Simulation summary

orthorhombic GeRuS (Pmn21), neutral missing Ge atom, simulation box of 24 atoms by r²SCAN => mean radial shift ⟨Δr⟩ of the defect's first neighbours (negative if inward) 0.058 Å, maximum change in position of a host atom 0.129 Å
CuPt-ordered Ga2PAs (R3m), (11-20) surface, 8.0 Å film by WC => E_vac − E_CBM 4.12 eV
orthorhombic Ag2BaS4Ti (I222), (010) surface, film thickness 7.0 Å by rev-vdW-DF2 => E_vac − E_CBM 4.56 eV
orthorhombic CoNiSi4 (Pmmn), neutral Si-on-Ni antisite, 24-atom simulation cell, with respect to the elemental phases by SevenNet-0 (machine-learned potential) => formation enthalpy 2.30 eV